Calculated properties

| Formula | Symmetry | Theory | Remark | Energy relative to the I-4 structure [meV/atom] |
|---|---|---|---|---|
| copper zinc tin sulfide Cu<sub>2</sub>ZnSnS<sub>4</sub> | I-42m | SCAN | doubtful: it includes the strain energy of another functional's geometry | 2.82 |
| LiH<sub>2</sub>N | Pccn | r2SCAN+D3(BJ) | doubtful: it includes the strain energy of another functional's geometry | 21.56 |